Calculated properties

thermal AB-cycle ALD of CoAl (A = Co(CH₂CHCH₂)(CO)₃, B = Al(C₂H₅)₃) on Al/Co-terminated CoAl(110), doses: 10 Pa for 2 s then 100 Pa for 10 s, with 5 s purges
functional: a mean-field microkinetic model on RPBE//rev-vdW-DF2 (worse than guessing on published processes)
remark: this model missed its lab check; growth from the precursor alone may be false; the model has no sink for the precursor's carbon, so any that stays limits growth; no growth of CoAl, with solid C favoured; that may be false, as this functional puts deposition too far uphill; not yet steady
net Al deposition per ALD cycle at 400 °C: 0.10 atoms/nm²

thermal ALD recipe for Ni₂Al₃ that doses NiCl₂, Al(N(CH₃)₂)3 and H₂ in that order onto the Al-terminated Ni₂Al₃(101̄1) substrate, doses: 10 Pa for 2 s then 100 Pa for 10 s then 100 Pa for 10 s, with 5 s purges
functional: a mean-field microkinetic model on rev-vdW-DF2 (worse than guessing on published processes)
remark: this model missed its lab check; growth may be false or begin too cold, as the functionals may put it too far downhill; growth from the precursor alone may be false; by-products leave only because the model's crowding weakens their binding; unlimited, CVD-like growth from an endless supply of gas, with solid C favoured; the amount may depend on the film's assumed reach
net Al deposition per ALD cycle at 400 °C: 30 atoms/nm²
net Ni deposition per ALD cycle at 400 °C: 28 atoms/nm²

thermal ALD of RuAl on Al/Ru-terminated RuAl(110) from Ru(Me-amd)2(CO)2, then AlH3(N(CH3)3), doses: 10 Pa for 2 s then 100 Pa for 10 s, with 5 s purges, Me-amd: N,N'-dimethylacetamidinate
functional: a mean-field microkinetic model on optB88-vdW//rev-vdW-DF2 (worse than guessing on published processes)
remark: this model missed its lab check; the precursor already loosens a ligand as it lands; the model has no sink for the precursor's carbon, so any that stays limits growth; the cycles deposit an excess of the co-reactant's metal, off the film's composition, with solid AlN favoured; the co-reactant alone keeps depositing its own metal
net Al deposition per ALD cycle at 200 °C: 1.3e+07 atoms/nm²
net Ru deposition per ALD cycle at 200 °C: 0.64 atoms/nm²

thermal ALD of CuAl on Al/Cu-terminated η2-CuAl(001) (axes b < c < a) from [Cu(iPr-amd)]2, then AlCl3, then H2, doses: 10 Pa for 2 s then 100 Pa for 10 s then 100 Pa for 10 s, with 5 s purges, iPr-amd: N,N'-diisopropylacetamidinate
functional: a mean-field microkinetic model on optB88-vdW//rev-vdW-DF2 (worse than guessing on published processes)
remark: this model missed its lab check; growth from the precursor alone may be false; the precursor already loosens a ligand as it lands; the model has no sink for the precursor's carbon, so any that stays limits growth; saturation is unsure, as dense layers rebuild the surface; no growth of CuAl; that may be false, as this functional puts deposition too far uphill
net Al deposition per ALD cycle at 100 °C: 0.00 atoms/nm²
net Cu deposition per ALD cycle at 100 °C: 0.00 atoms/nm²